Simulation summary

| Formula | Space group | Theory | Remark | Result |
|---|---|---|---|---|
| Cs2PdS2 | Immm, #71 | PBEsol | - | hole mass (harmonic mean over directions) 1.066 m_e; shear modulus (Hill average) 15.24 GPa; Young's modulus (Hill average) 39.85 GPa; Poisson's ratio (Hill average) 0.308; longitudinal speed of sound in a polycrystal 3.251 km/s |
| PdPtF6 | R-3 | PBEsol | without LO-TO splitting | top optical phonon 532 cm⁻¹ |